## bare Ru(0001) slab, tricarbonyl(trimethylenemethane)ruthenium adsorbed on a full inhibitor layer of butanoic acid (bound by nPrCOOH → C4H7O2* + ½ H2; 6.3 per nm²), surface cell area 1.57 nm², p = 10 Pa
transition-state theory on rev-vdW-DF2//r2SCAN+rVV10 results
remark: not checked against measurements; with estimated vibrations
log10 of the fractional coverage of physisorbed or chemisorbed intact molecules in equilibrium with the gas at 250 °C, not counting reactions: -11.6

## bare Cu(111) slab, tricarbonyl(trimethylenemethane)ruthenium adsorbed on a full inhibitor layer of (dimethylamino)dimethyl(octyl)silane (bound by SiMe2(nOct)(NMe2) → SiC12H28N* + ½ H2; 1.3 per nm²), surface cell area 1.48 nm², p = 10 Pa
transition-state theory on optB88-vdW//r2SCAN+rVV10 results
remark: not checked against measurements; with estimated vibrations
log10 of the fractional coverage of physisorbed or chemisorbed intact molecules in equilibrium with the gas at 250 °C, not counting reactions: -7.3

## bare Co(0001) slab, bis(ethylcyclopentadienyl)ruthenium adsorbed on a full inhibitor layer of butylphosphonic acid (bound by BuPO3H2 → PC4H10O3* + ½ H2; 5.4 per nm²), less one molecule per cell,, surface cell area 1.47 nm², p = 10 Pa
transition-state theory on rev-vdW-DF2//r2SCAN+rVV10 results
remark: not checked against measurements; with estimated vibrations
log10 of the fractional coverage of physisorbed or chemisorbed intact molecules in equilibrium with the gas at 250 °C, not counting reactions: -8.6

## (0001)-oriented wurtzite ZnO with a hydroxyl-terminated surface carrying 5.6 bridged OH groups/nm², HfCl4 adsorbed on a full inhibitor layer of (dimethylamino)trimethylsilane (bound by SiMe3(NMe2) + H* → SiC3H9* + C2H7N; 2.8 per nm²), less one molecule per cell,, surface cell area 1.44 nm², p = 10 Pa
transition-state theory on r2SCAN+rVV10 results
remark: not checked against measurements; the polar slab has an unscreened field; with estimated vibrations
log10 of the fractional coverage of physisorbed or chemisorbed intact molecules in equilibrium with the gas at 250 °C, not counting reactions: 0.0

## amorphous HfO₂ with 6.7 OH per 100 Å² of surface, H2O adsorbed on a full inhibitor layer of isopropanol (bound by iPrOH + OH* → C3H7O* + H2O; 5.0 per nm²), surface cell area 1.19 nm², p = 10 Pa
transition-state theory on ωB97M-V//r2SCAN+rVV10 results
remark: r2SCAN+rVV10 missed its lab check on layers' densities and losses; one patch of a glass that a learned potential made
log10 of the fractional coverage of physisorbed or chemisorbed intact molecules in equilibrium with the gas at 250 °C, not counting reactions: -5.2

## W native oxide, modeled as a-WO₃ with 4.1 OH/nm², H2O adsorbed on a full inhibitor layer of ethanol (bound by EtOH + OH* → C2H5O* + H2O; 3.4 per nm²), surface cell area 1.46 nm², p = 10 Pa
transition-state theory on ωB97M-V//r2SCAN+rVV10 results
remark: r2SCAN+rVV10 missed its lab check on layers' densities and losses; one patch of a glass that a learned potential made
log10 of the fractional coverage of physisorbed or chemisorbed intact molecules in equilibrium with the gas at 250 °C, not counting reactions: -7.8

## bare W(110) slab, HfCl4 adsorbed on a full inhibitor layer of CF3C2H4SH (bound by CF3C2H4SH → C3H4SF3* + ½ H2; 6.1 per nm²), surface cell area 1.48 nm², p = 10 Pa
transition-state theory on r2SCAN+rVV10 results
remark: not checked against measurements; with estimated vibrations
log10 of the fractional coverage of physisorbed or chemisorbed intact molecules in equilibrium with the gas at 250 °C, not counting reactions: -10.0

## bare Mo(110) slab, MoF6 adsorbed on a full inhibitor layer of butylphosphonic acid (bound by BuPO3H2 → PC4H10O3* + ½ H2; 5.9 per nm²), less one molecule per cell,, surface cell area 1.54 nm², p = 10 Pa
transition-state theory on optB88-vdW//r2SCAN+rVV10 results
remark: not checked against measurements; each molecule is taken to wait as the bound ion; the adsorbed precursor is ionized, so this holds only at about one per cell; the reference layer relaxed to a lower form; with estimated vibrations
log10 of the fractional coverage of physisorbed or chemisorbed intact molecules in equilibrium with the gas at 400 °C, not counting reactions: 0.0

## Si(100)(2×1) saturated with one NH₂/H pair per dimer (all NH₂ on one side of the row), MoO2Cl2 adsorbed on a full inhibitor layer of butanethiol (bound by BuSH + NH2* → C4H9S* + NH3; 3.4 per nm²), surface cell area 1.18 nm², p = 10 Pa
transition-state theory on optB88-vdW//r2SCAN+rVV10 results
remark: not checked against measurements; with estimated vibrations
log10 of the fractional coverage of physisorbed or chemisorbed intact molecules in equilibrium with the gas at 400 °C, not counting reactions: -9.5

## β-Si3N4(0001) with 6.0 Si-H and 6.0 NH per nm², (cyclopentadienyl)tris(dimethylamido)hafnium adsorbed, 1.50 nm² cell, gas at 10 Pa
transition-state theory on r2SCAN+rVV10 results
remark: not checked against measurements
log10 of the fractional coverage of physisorbed or chemisorbed intact molecules in equilibrium with the gas at 250 °C, not counting reactions: -8.2

## amorphous SiO₂ with 4.1 OH per 100 Å² of surface, (tert-butylimido)tris(dimethylamido)tantalum adsorbed on a full inhibitor layer of (dimethylamino)trimethylsilane (bound by SiMe3(NMe2) + H* → SiC3H9* + C2H7N; 2.8 per nm²), surface cell area 1.45 nm², p = 10 Pa
transition-state theory on r2SCAN+rVV10 results
remark: not checked against measurements; one patch of a glass that a learned potential made; the slab has a lower form; with estimated vibrations
log10 of the fractional coverage of physisorbed or chemisorbed intact molecules in equilibrium with the gas at 250 °C, not counting reactions: -10.3

## clean (100)-oriented TiN surface, bis(ethylcyclopentadienyl)ruthenium adsorbed on a full inhibitor layer of 1,2-ethanedithiol (bound by ethanedithiol → C2H5S2* + ½ H2; 3.4 per nm²), surface cell area 1.78 nm², p = 10 Pa
transition-state theory on rev-vdW-DF2//r2SCAN+rVV10 results
remark: not checked against measurements; the reference layer relaxed to a lower form; with estimated vibrations
log10 of the fractional coverage of physisorbed or chemisorbed intact molecules in equilibrium with the gas at 250 °C, not counting reactions: -7.6